DFT results

Y2Au2Al3 in C2/m was studied in DFT-r2SCAN, where its width of hyperbolic range equals 0.00 eV and its mean interband ε2 from 800 to 2500 nm equals 45.

Within DFT-r2SCAN, Sr2Pd3PtSb4 in P-4m2 is found to have a width of hyperbolic range of 0.00 eV and a mean interband ε2 from 800 to 2500 nm of 37.

YNi2AsN in Cmcm was studied in DFT-r2SCAN, where its width of hyperbolic range equals 0.00 eV and its mean interband ε2 from 800 to 2500 nm equals 24.

Within DFT-r2SCAN, Sr2Au4Ga3Ge in P-4m2 is found to have a width of hyperbolic range of 0.00 eV and a mean interband ε2 from 800 to 2500 nm of 43.

Within DFT-r2SCAN, Mg3PdZn2 in Cmmm is found to have a width of hyperbolic range of 0.00 eV and a mean interband ε2 from 800 to 2500 nm of 49.

Within DFT-r2SCAN, Ti2V3Ni in R-3m is found to have a width of hyperbolic range of 0.00 eV and a mean interband ε2 from 800 to 2500 nm of 62.

Within DFT-r2SCAN, Ni6GaGe in P4/mmm is found to have a width of hyperbolic range of 0.00 eV and a mean interband ε2 from 800 to 2500 nm of 66.

Within DFT-r2SCAN, Cu6ZnGa2 in C2/m is found to have a width of hyperbolic range of 0.00 eV and a mean interband ε2 from 800 to 2500 nm of 22.

CaInSn4 in Cmmm was studied in DFT-r2SCAN, where its width of hyperbolic range equals 0.00 eV and its mean interband ε2 from 800 to 2500 nm equals 69.

Within DFT-r2SCAN, Mg2Zn5 in Ibam is found to have a width of hyperbolic range of 0.00 eV and a mean interband ε2 from 800 to 2500 nm of 62.

Within DFT-r2SCAN, Ca3Zn2In9 in Immm is found to have a width of hyperbolic range of 0.00 eV and a mean interband ε2 from 800 to 2500 nm of 49.

Within DFT-r2SCAN, TiP in P63/mmc is found to have a width of hyperbolic range of 0.00 eV and a mean interband ε2 from 800 to 2500 nm of 35.